[r2SCAN+rVV10] α-cristobalite SiO2(101) with 4.9 single silanols per nm², band of the Si-O stretch of OH bonded to Si (mixed with the bend of OH bonded to Si; motion of the slab's own bonds; 5 modes per cell) at the reacting site before the step O-H* + Hf(OEt)4 → O-Hf(OEt)3* + EtOH, 1.6 nm² cell (remark: such values missed their lab check in r2SCAN+rVV10): minimum harmonic wavenumber among the band's modes = 891 cm-1, highest harmonic frequency in the band = 957 cm-1
[RPBE on rescaled r2SCAN geometries] tetragonal titanium trialuminide (Al₃Ti) in I4/mmm, tetragonal, self-supporting film (orientation (112), thickness 0.91 nm), TiAl3-type structure, 4 atomic layers, 300 K, conduction along [11̄0] (remark: not checked against measurements; functionals differ widely on its moments): ballistic Landauer conductance per unit width at μ − EF = -0.2 eV = 6.34 G₀/nm, ballistic Landauer conductance per unit width at μ − EF = -0.1 eV = 5.51 G₀/nm, ballistic Landauer conductance per unit width at μ − EF = +0.1 eV = 4.08 G₀/nm, ballistic Landauer conductance per unit width at μ − EF = +0.2 eV = 4.25 G₀/nm
[r2SCAN with a full core hole] amorphous gallium zinc oxide with an atomic Ga:Zn ratio of 1:5, O atom (neighbours Ga at 1.87 Å (which has 5 O), Zn at 1.91 Å (4 O), Zn at 1.96 Å (4 O)), sample 1, generated by quenching, no defect introduced, smeared by 1 eV, energy axis anchored to the peak position measured for ZnO (remark: such values missed their lab check; a learned potential made the glass): oxygen K-edge XAS onset (0.25 Mb cross-section threshold) = 532.21 eV, center of gravity of the O K-edge absorption from 528 to 548 eV = 538.60 eV, energy of the absorption maximum in the single-peaked O K-edge spectrum = 534.7 eV
[r2SCAN] orthorhombic titanium disilicide (TiSi₂) in Fddd, orthorhombic, K diffusion by exchange with a vacancy, substitutional on the Si site, paired with V_Si, lattice parameters a < b < c (remark: not checked against measurements): vacancy–solute binding energy, positive for attraction = 1.68 eV
[r2SCAN] amorphous Ga2O3, O atom (bonded to 3 Ga; 2.78 Å from the defect) at interstitial H (charge -1; as a hydroxyl; nearest metals Ga at 2.4 Å, Ga at 2.5 Å, Ga at 2.7 Å, Ga at 2.7 Å and Ga at 2.8 Å) (remark: such values missed their lab check; a learned potential made the glass; metals trap two of the electrons): nuclear quadrupole coupling constant C_Q of ¹⁷O = 5.50 MHz, asymmetry ηQ of the quadrupole coupling tensor = 0.37
[binary-encounter-Bethe (BEB) theory on G0W0 levels//ωB97X-D3(BJ)] gaseous CHFBr, name: bromofluoromethyl radical (remark: this method missed its lab check): maximum of the total ionization cross section σ_ion(E) for electron collisions = 7.30 Å²
[r2SCAN+rVV10//rev-vdW-DF2] CH₃ on Cl-precovered (7.2 Cl/nm²) Ru/Si-terminated CsCl-type RuSi(110), lateral cell area: 0.97 nm² (remark: the same calculation in rev-vdW-DF2 missed its lab check on clean surfaces; the surface itself rearranges; the layer rearranges into a higher form than its reference, and a lower one may exist): surface binding energy of the adsorbate, Eb (negative if bound) = -1.66 eV, change in adsorption energy relative to the clean surface (positive = weaker binding) = 0.02 eV
[rev-vdW-DF2] AlH(dmap) adsorbed on Al-terminated Ni2Al3(10-11), dmap: 1-dimethylamino-2-propoxide (remark: this method missed its lab check): ΔEf (vs. Al(s), CH₄(g), H₂O(g), NH₃(g), H₂(g)) = 1.74 eV
[r2SCAN] amorphous gallium zinc oxide with an atomic Ga:Zn ratio of 1:1, O atom (bonded to 2 Ga and 1 Zn; 3.16 Å from the defect) at an O vacancy holding two H (charge +2; as one H on metal and a hydroxyl; the missing O was bonded to 2 Ga and 1 Zn; nearest metals Ga at 1.9 Å, Ga at 1.9 Å, Ga at 3.5 Å, Zn at 3.8 Å and Ga at 3.8 Å) (remark: not checked against measurements; a learned potential made the glass; includes a lasting rearrangement of the glass; without the cell's charged background, about 0.2 eV higher per unit of positive charge; with the core hole its sign may differ): initial-state O 1s core-level binding energy shift relative to the O average in the defect-free film = 0.22 eV, defect-induced initial-state shift in the O 1s binding energy of the same atom = 0.14 eV
[r2SCAN] amorphous In-Ga-Zn oxide (In:Ga:Zn = 1:3:2), Ga atom (bonded to 5 O; to 4 O without the defect; 2.87 Å from the defect) at interstitial H (charge -1; as a hydroxyl; nearest metals Ga at 2.5 Å, Zn at 2.5 Å, Zn at 2.6 Å, Ga at 2.7 Å and In at 2.9 Å) (remark: not checked against measurements; a learned potential made the glass; metals trap two of the electrons, and in HSE06 such forms are almost never as stable as charge +1; includes a lasting rearrangement of the glass; without the cell's charged background, about 0.2 eV higher per unit of positive charge; with the core hole its sign may differ): initial-state Ga 1s core-level binding energy shift relative to the Ga average in the defect-free film = -0.32 eV, defect-induced initial-state shift in the Ga 1s binding energy of the same atom = -0.26 eV
[rev-vdW-DF2] Ni(CH2CHCH2)2 adsorbed on Ni-terminated δ-Ni2Si(100) (axes b < a < c) (remark: this method missed its lab check on binding energies): adsorption free energy in the harmonic approximation at 200 °C and 10 Pa = -1.68 eV, adsorption free energy in the harmonic approximation at 300 °C and 10 Pa = -1.40 eV, adsorption free energy in the harmonic approximation at 400 °C and 10 Pa = -1.11 eV
[HSE06 (relaxed in HSE06)] interstitial H in amorphous In-Ga oxide (In:Ga = 1:2), 180-atom sample no. 7 (remark: a learned potential made the glass; not checked against measurements; the RPA puts such levels lower in energy): +1/-1 charge-state transition level measured downward from the CBM (each charge at its preferred site, non-hydride configurations excluded at -1) = -0.73 eV, (+1/-1) charge transition level below the conduction band minimum, between the most stable site of each charge state = -0.53 eV